At the HSE level, a germanium atom occupying an aluminum lattice site next to a silicon atom occupying an aluminum lattice site in aluminum nitride (charge -1, spin 1/2, about Cs symmetry, nucleus: Ge with 2 N at 2.03 Å, part of the defect and with the most spin) (remark: this charge is never the stable one; the isotropic part lacks core polarization) shows a principal ⁷³Ge hyperfine value (smallest in size) of -22.1 MHz, a principal ⁷³Ge hyperfine value (middle in size) of 60.9 MHz and a principal ⁷³Ge hyperfine value (largest in size) of 62.2 MHz.
According to HSE, a chromium interstitial in germanium (at the measured lattice, charge +1, spin 5/2, about Td symmetry, nucleus: Ge with 4 Ge at 2.45 to 2.51 Å and 1 Cr at 2.86 Å, 2.86 Å from the atom with the most spin, mean of 6 alike) (remark: the isotropic part lacks core polarization) has a principal ⁷³Ge hyperfine value (smallest in size) of -0.51 MHz, a principal ⁷³Ge hyperfine value (middle in size) of -1.02 MHz and a principal ⁷³Ge hyperfine value (largest in size) of -2.53 MHz.
At the HSE level, an yttrium atom occupying a germanium lattice site in α-quartz germanium dioxide (charge +1, spin 1, about C1 symmetry, nucleus: Ge with 4 O at 1.73 to 1.78 Å, 1.78 Å from the atom with the most spin) (remark: a lower, rearranged state exists; the ground state is unsure; the isotropic part lacks core polarization) shows a principal ⁷³Ge hyperfine value (smallest in size) of 11.9 MHz, a principal ⁷³Ge hyperfine value (middle in size) of 12.4 MHz and a principal ⁷³Ge hyperfine value (largest in size) of 12.9 MHz.